Computed values

## Pt4Ni5 in I4/mmm, +1.6% biaxial strain in the (001) plane
PBEsol results
out-of-plane strain ε⊥ for the (001) orientation: -1.937 %

## RuNi2Pt2Pd in P4/mmm, +1% biaxial strain in the (001) plane
PBEsol results
out-of-plane strain ε⊥ for the (001) orientation: -1.284 %

## tetragonal CoPt₆In in P4/mmm, +1% isotropic strain within the (001) plane
PBEsol results
remark: not the ground state
out-of-plane strain ε⊥ for the (001) orientation: -1.329 %

## tetragonal Y₄LuP₅ in I4/m, +2% isotropic strain within the (001) plane
r2SCAN results
out-of-plane strain ε⊥ for the (001) orientation: -0.584 %

## tetragonal Ta₄FeP in P4/mcc, -1.2% isotropic strain within the (001) plane
r2SCAN results
out-of-plane strain ε⊥ for the (001) orientation: 1.008 %

## tetragonal Ag₃BiSe₄ in I4̄2m, -1.2% isotropic strain within the (001) plane
r2SCAN results
out-of-plane strain ε⊥ for the (001) orientation: 1.970 %

## tetragonal ZrRh₆Al in P4/mmm, +1% isotropic strain within the (001) plane
r2SCAN results
out-of-plane strain ε⊥ for the (001) orientation: -1.151 %

## tetragonal MnGaGe in P4/nmm, +2.4% isotropic strain within the (001) plane
PBEsol results
out-of-plane strain ε⊥ for the (001) orientation: -1.356 %